Q: What does HISS give for an O vacancy with 2 H atoms added near the interface between SiO2 and the polar faces of Al0.25Ga0.75N (Al0.25Ga0.75N(0001) metal face/a-SiO2 interface 1, 1.0 Å into the SiO2) (remark: one site in one model; the same calculation in HSE06 missed its lab check)?
A: The energy of the +2/0 transition level relative to the valence-band edge of Al0.25Ga0.75N is 2.51 eV.

Task: estimate the r²SCAN result for near-interface O vacancy in Al2O3/Al0.25Ga0.75N(0001) (z = 0.8 Å into the a-Al2O3 from interface 1, Al0.25Ga0.75N Ga face (0001) against amorphous Al2O3, coordinated by 2 Al and 1 Ga) (remark: one site in one model; a metastable level in HSE06; a lower structure may be missing; the same calculation in HSE06 missed its lab check).
Answer: energy of the +2/+1 transition level relative to the valence-band edge of Al0.25Ga0.75N 1.61 eV

Q: What does TASK give for interstitial H near the interface of Si3N4 on the polar faces of Al0.25Ga0.75N (5.7 Å into the amorphous Si3N4 from interface 2, the N face, (000-1), of Al0.25Ga0.75N against Si3N4, bonded to 1 N at charge +1, bonded to 1 Si at charge -1) (remark: one site in one model; one charge is only metastable; its rebonding leaves an atom further out short of a bond; the H stays a proton, with its electrons on the stack's own atoms; the same calculation in HSE06 missed its lab check)?
A: The energy of the +1/0 transition level relative to the valence-band edge of Al0.25Ga0.75N is 4.28 eV.